| compound | space group | case | theory | outer atoms move out from slab middle (O) [Å] |
|---|---|---|---|---|
| Hf(SeO3)2 | P21/c | (011) surface, ending in O over Se and O | DFT-r2SCAN | -0.26 |